DFT results

| Compound | Symmetry | System | Method | Result |
|---|---|---|---|---|
| CuAu-I-type platinum manganese | - | - | r2SCAN, with independent particles | thin-film extinction coefficient (k) at λ = 248 nm 2.42; thin-film refractive index (n) at λ = 248 nm 1.33 |
| AuGaSn | P-6m2 | - | DFT (r2SCAN) | computed energy band gap 0.00 eV |
| Sb$_{2}$P$_{3}$Te$_{9}$ | P2$_{1}$/c, No. 14 | - | hybrid DFT (HSE06) | computed E$_{g}$^dir 1.21 eV |
| BaZnAsF | P4/nmm, No. 129 | temperature: 300 | Boltzmann equation in PET-MAD, on a structure that the potential relaxed and DFT didn't | mean phonon thermal conductivity κ$_{ph}$ at 300 K from the Peierls-Boltzmann equation with a learned interatomic potential 4.03 W m⁻¹ K⁻¹; lattice thermal conductivity along the most conductive direction at 300 K from the Boltzmann transport equation with a machine-learned potential 4.76 W m⁻¹ K⁻¹; Boltzmann-transport lattice thermal conductivity κ$_{l}$ along the poorest-conducting direction at 300 K from a machine-learned force field 2.58 W m⁻¹ K⁻¹; lattice thermal conductivity anisotropy ratio κ$_{max}$/κ$_{min}$ at 300 K (BTE, machine-learned potential) 1.84; directionally averaged lattice thermal conductivity κ$_{L}$ of the isotopically pure crystal at 300 K from the phonon BTE with an ML potential 4.06 W m⁻¹ K⁻¹; MLIP-predicted mean relative line width of the phonon modes at 300 K from the Peierls-Boltzmann equation 2.33 % |
| YTa2N4 | Pnma | (100) surface | DFT (r2SCAN) | work function 2.71 eV |
| SiSeS | P21/c | - | hybrid DFT (HSE06) | computed E$_{g}$^dir 3.72 eV; computed band gap in the presence of spin-orbit coupling 3.69 eV |
| Y$_{3}$NiSn$_{2}$(100) slab | Pnma, No. 62 | - | r2SCAN+rVV10 | γ$_{surf}$ 1.33 J m-2 |
| Ca$_{2}$TiSnSi$_{2}$O$_{10}$ | P$\bar{1}$, No. 2 | - | DFT (r2SCAN) | K$_{0}$ 128 GPa |
| Cu$_{2}$FeF$_{9}$ | P$\bar{3}$m1, No. 164 | - | r2SCAN+U | formation energy from the elements -1.90 eV atom⁻¹ |
| Zn3InAlO6 | R3m | - | strained cells' levels (r2SCAN, without spin-orbit coupling) | conduction-band deformation potential 4.9 eV |
| ZrMoGe | Pnma, No. 62 | - | DFT (r2SCAN) | upshift of the highest-wavenumber Raman line at 1% compressive linear strain 15.4 1/cm |
| HfNbN | P4/nmm | - | r2SCAN, from the optical spectrum | Drude plasma energy ħω_p 4.56 eV |